Computed values

Q: What does MACE-MPA-0 (machine-learned potential) give for monoclinic CuAgBaSeS (C2/m, no. 12) (remark: doubtful: the cell and its end members may not have kept one structure)?
A: The excess enthalpy over a mechanical mixture of Cmme BaAgCuSe₂ and Cmme BaAgCuS₂ is 5.015 meV/atom.

Q: What does r2SCAN+D4 give for the (010) surface of YbBr2 (Pnnm) (10.1 Å film) (remark: 4f levels left out)?
A: The ionisation energy is 7.7 eV.

Q: What does DFT-r2SCAN give for a (100)-oriented orthorhombic VLiF₄ surface (Cmmm, no. 65) (film 9.6 angstroms in thickness)?
A: The WF is 7.2 eV.

Task: estimate the DFT-r2SCAN result for a Rh_Sc× center in trigonal Sn₂In₃RhSc₃ (P31m, no. 157) (27 atoms/cell).
Answer: average outward displacement of the defect's nearest neighbors -0.009 Å and largest displacement magnitude among host-lattice atoms 0.237 Å

Q: What does DFT-r2SCAN give for a Bᵢ× center in tetragonal Pt₂CoFe (I4/mmm, no. 139) (32 atoms/cell)?
A: The average DOS within approximately ±0.4 eV of the Fermi level is 0.471 states/eV per atom, the spin polarization near the Fermi level is -40.94 %, the total spin moment per cell is 46.82 μ_B and the largest local magnetic moment (spin contribution) is 3.376 μ_B.

Task: estimate the DFT-r2SCAN result for the (100) surface of AgTlI2 (I4/mcm) (8.2 Å film).
Answer: conduction band minimum below the vacuum level 4.1 eV

Task: estimate the DFT (LDA) result for monoclinic ZnCd₄S₃Se₂ (Cm, no. 8).
Answer: theoretical electronic band gap 0.5 eV

Task: estimate the r2SCAN+SOC result for a (110)-oriented tetragonal Al₃CuRu₂ surface (P4/mmm, no. 123) (film 8.6 angstroms in thickness).
Answer: WF 4.8 eV

Q: What does DFT-r2SCAN give for a Pt_Ir center (14-fold site) in tetragonal Ir₅Sc₂P₂ (P4/mmm, no. 123) (1 of 20 replaced)?
A: The average DOS within approximately ±0.4 eV of the Fermi level is 0.318 states/eV per atom.

Q: What does MS1 give for trigonal SnLa₂I₂ (P-3m1, no. 164)?
A: The theoretical largest spacing between adjacent energy levels near the Fermi level is 0.248 eV and the theoretical highest occupied to lowest unoccupied eigenvalue gap is 0.248 eV.

Task: estimate the DFT-HSE06 result for a V_As× center (site 2 of 4) in monoclinic Al₆PAs₄Sb (Pm, no. 6) (24 atoms/cell).
Answer: theoretical highest occupied to lowest unoccupied eigenvalue gap 0.000 eV

Q: What does TM give for a (110)-oriented tetragonal GaPdNb surface (I4mm, no. 107) (film 10.2 angstroms in thickness)?
A: The average DOS within approximately ±0.2 eV of the Fermi level is 0.601 states/eV per atom.

Task: estimate the N12-SX result for monoclinic Bi₂S₃O₁₂ (C2/c, no. 15).
Answer: theoretical largest spacing between adjacent energy levels near the Fermi level 6.311 eV and theoretical highest occupied to lowest unoccupied eigenvalue gap 6.311 eV

Q: What does DFT (LDA) give for Co substituting for Pt in PtNi3GeSi3 (R3) (1 in 4)?
A: The average DOS within approximately ±0.4 eV of the Fermi level is 0.392 states/eV per atom.

Task: estimate the HISS+SOC result for the (001) surface of AuZn (P213) (10.0 Å film).
Answer: theoretical electronic band gap 0.0 eV
As measured, bulk AuZn (CsCl type, Pm-3m) has a band gap of 0 eV (a metal, no gap).

Task: estimate the DFT-r2SCAN result for a (100)-oriented tetragonal AlPdRhZr surface (I-4m2, no. 119) (film 6.2 angstroms in thickness).
Answer: γ_surf 1.8 J/m^2

Q: What does r2SCAN+D3(BJ) give for a neutral Al-on-Ti antisite (site 2 of 5) in Ti5Cu3Al2 (P3m1) (40-atom cell)?
A: The average DOS within approximately ±0.4 eV of the Fermi level is 0.730 states/eV per atom.

Q: What does DFT-r2SCAN give for a (010)-oriented monoclinic TaLi₂O₃ surface (C2/m, no. 12) (film 13.2 angstroms in thickness)?
A: The conduction band minimum below the vacuum level is 2.8 eV.

Q: What does DFT-r2SCAN give for Rh2Co8Pt (C2/m)?
A: The avg. distance from Rh to its 12 NNs is 2.585 Å.

Q: What does DFT-HSE06 give for Cd substituting for Al in a sheet of MgAl2Se4 (1 in 8) (remark: doubtful)?
A: The WF is 6.4 eV.

Task: estimate the DFT-HSE06 result for a Cd_Te× center (site 1 of 5) in trigonal Cd₅MgSTe₅ (P3m1, no. 156) (36 atoms per supercell, pure elements as reference) (remark: doubtful: it includes the strain energy of another functional's geometry).
Answer: E_f 3.7 eV

Q: What does PET-OMat-S (machine-learned potential) give for trigonal Pd₂Co₄Fe₂Mn (P3m1, no. 156)?
A: The arithmetic mean of the Voigt and Reuss shear moduli is 66.16 GPa, the Hill Young's modulus EH is 139.6 GPa, the elastic stiffness constant C11 is 123.7 GPa, the elastic stiffness constant C12 is -46.26 GPa, the elastic stiffness constant C13 is 39.34 GPa and the elastic stiffness constant C33 is 280.1 GPa.

Task: estimate the HSE12 result for a (11-20)-oriented rhombohedral Ga₂IrBa surface (R-3m, no. 166) (film 6.4 angstroms in thickness).
Answer: theoretical electronic band gap 0.0 eV

Task: estimate the DFT (LDA) result for orthorhombic GaRu₂V₂ (Cmcm, no. 63).
Answer: average DOS within approximately ±0.2 eV of the Fermi level 0.495 states/eV per atom